Simulation summary

| Crystal | Symmetry | Method | Result |
|---|---|---|---|
| orthorhombic MgCdGeSe4 | Pnma | r2SCAN meta-GGA | ε(0) 13 |
| hexagonal trilithium phosphide | P63/mmc | time-dependent LDA | main peak position of the TDDFT energy-loss function 14.2 eV |
| cubic LiScAuAl | F-43m | r2SCAN meta-GGA | formation energy -0.7 eV/atom |
| trigonal K2Al2Sb2O7 | P-3m1 | HSE06 hybrid DFT | calculated smallest valence-to-conduction band separation at the same k-point 4.74 eV |